Calculated properties

With PBE0-D3(BJ), we obtain for the gas-phase reaction TeH(SiMe3) → TeH + SiMe3 a Te-Si distance to the leaving ligand in the reactant of 2.519 Å, a total Wiberg-Mayer bond order to the leaving ligand of 0.95, a relaxed force constant of the bond that breaks of 152 N/m, a Bader charge on the leaving ligand in the reactant of 0.53 e and an electronic dissociation energy to unrelaxed fragments of 311 kJ/mol.